* bare ruthenium(0001), reaction Ru(tmm)(CO)3 → Ru(tmm)(CO)3* (between the inhibitors; Ru(tmm)(CO)3 = tricarbonyl(trimethylenemethane)ruthenium) at a full inhibitor layer of butylamine (bound by BuNH2 → C4H10N* + ½ H2; 2.5 per nm²), 1.57 nm² surface unit cell, gas-phase pressure of 10 Pa: transition-state theory on r2SCAN+rVV10 (remark: not checked against measurements; from a constrained structure, not a true saddle; the inhibitors move aside, over an unknown barrier; the top may be a constrained point on the way into the layer; with estimated vibrations) log10 of the frequency factor for reaction of the adsorbed molecule in s⁻¹ at 250 °C 12.8, log10 k_fwd (k_fwd in s⁻¹, adsorbed reactant) at 250 °C 4.8
* bare W(110), reaction MoCl5 → MoCl4* + Cl* at a full inhibitor layer of N,N-dimethylaniline (bound by PhNMe2 → C8H10N* + ½ H2; 2.0 per nm²), less one molecule per cell,, 1.48 nm² cell, gas at 10 Pa: transition-state theory on r2SCAN+rVV10 (remark: not checked against measurements; with estimated vibrations) log10 of the frequency factor for reaction of the adsorbed molecule in s⁻¹ at 400 °C 13.2, log10 k_fwd (k_fwd in s⁻¹, adsorbed reactant) at 400 °C 11.6
* methylated amorphous SiO₂ with 2.8 Si-CH₃/nm² and 1.4 OH/nm² (model of SiOCH), reaction O-[C3H9Si]* + CoCp2 → O-Co(C5H5)* + [C3H9Si]C5H5 (CoCp2 = bis(cyclopentadienyl)cobalt) at a full inhibitor layer of (dimethylamino)trimethylsilane (bound by SiMe3(NMe2) + H* → SiC3H9* + C2H7N; 0.7 per nm²), 1.45 nm² surface unit cell, gas-phase pressure of 10 Pa: transition-state theory on r2SCAN+rVV10 (remark: not checked against measurements; a higher saddle may lie on the way; from a constrained structure, not a true saddle; one patch of a glass that a learned potential made; the slab may have a lower form; with estimated vibrations) log10 of the frequency factor for reaction of the adsorbed molecule in s⁻¹ at 250 °C 12.1, log10 k_fwd (k_fwd in s⁻¹, adsorbed reactant) at 250 °C -15.4